compound; symmetry; method; result
GdAgSeS; #4; r2SCAN; "electron DOS mass m_de 0.42 m_e; effective density of states in the conduction band at room temperature 6.8e+18 per cm³; CB1–CB2 separation within the CBM spin channel 0.24 eV; valence-band hole effective mass 0.65 m_e; m_dh* 0.63 m_e; effective valence band density of states (300 K) 1.2e+19 per cm³"
ordered Sn₀.₈Ge₀.₂S; #79; r2SCAN; "electron DOS mass m_de 1.9 m_e; effective density of states in the conduction band at room temperature 6.8e+19 per cm³; energy offset of the second conduction band from the first 0.40 eV; valence-band hole effective mass 0.34 m_e; m_dh* 1.2 m_e; effective valence band density of states (300 K) 3.5e+19 per cm³"
Cs2RbAu3; P4/mmm; r2SCAN; "electron DOS mass m_de 0.52 m_e; effective density of states in the conduction band at room temperature 9.4e+18 per cm³; energy offset of the second conduction band from the first 1.05 eV; valence-band hole effective mass 0.22 m_e; m_dh* 0.21 m_e; effective valence band density of states (300 K) 2.4e+18 per cm³"
Sb2(SO4)3; R-3; r2SCAN; "electron DOS mass m_de 6.7 m_e; effective density of states in the conduction band at room temperature 4.4e+20 per cm³; energy offset of the second conduction band from the first 0.00 eV; valence-band hole effective mass 5.8 m_e; m_dh* 7.5 m_e; effective valence band density of states (300 K) 5.2e+20 per cm³"
HgThCl6; R-3; r²SCAN+rVV10; "electron DOS mass m_de 3.1 m_e; effective density of states in the conduction band at room temperature 1.4e+20 per cm³; energy offset of the second conduction band from the first 1.53 eV; valence-band hole effective mass 4.7 m_e; m_dh* 12 m_e; effective valence band density of states (300 K) 1e+21 per cm³"
HgMnBr4; R-3m; r²SCAN+U+rVV10; "electron DOS mass m_de 0.32 m_e; effective density of states in the conduction band at room temperature 4.4e+18 per cm³; CB1–CB2 separation within the CBM spin channel 1.51 eV; E_CBM(opposite spin) − E_CBM 0.07 eV; valence-band hole effective mass 2.3 m_e; m_dh* 3.1 m_e"
PuSb₄O₁₂; #204; r2SCAN; "electron DOS mass m_de 1.8 m_e; effective density of states in the conduction band at room temperature 6.3e+19 per cm³; CB1–CB2 separation within the CBM spin channel 0.02 eV; E_CBM(opposite spin) − E_CBM 0.00 eV; m_dh* 26 m_e; effective valence band density of states (300 K) 3.4e+21 per cm³"
Na₂SrZrCl₈; #10; r²SCAN+rVV10; "electron DOS mass m_de 9.5 m_e; effective density of states in the conduction band at room temperature 7.3e+20 per cm³; energy offset of the second conduction band from the first 0.06 eV; valence-band hole effective mass 2.4 m_e; m_dh* 6.1 m_e; effective valence band density of states (300 K) 3.8e+20 per cm³"